First-principles data

With r²SCAN on r²SCAN+rVV10 geometries, we obtain for a surface Ni atom (bonded to 6 Al and 4 Ni, and to B of the adsorbate; 0.1 Å below the adsorbate-free surface's top heavy atom) beside intact adsorbed BCl3 on bare NiAl(110) (coverage 1.08 per nm²) a Bader effective charge of nickel in the ground state of -1.69 e and an atoms-in-molecules (AIM) charge on Ni with the core vacancy present and its charge counted of -0.97 e. With r²SCAN on r²SCAN+rVV10 geometries, we obtain for a surface Ni atom (bonded to 5 Si, and to Cr of the adsorbate; 0.1 Å above the adsorbate-free surface's top heavy atom) beside reacted Cr(CO)6 (split into C5CrO5 (on Ni and Si) and CO (on Ni)) on bare NiSi(010), in the setting Pnma, whose b is the shortest axis (coverage 0.89 per nm²) (remark: the thin slab distorts; the surface is metastable, as it has a lower form; other products may be lower) a Bader effective charge of nickel in the ground state of -0.25 e and an atoms-in-molecules (AIM) charge on Ni with the core vacancy present and its charge counted of 0.08 e.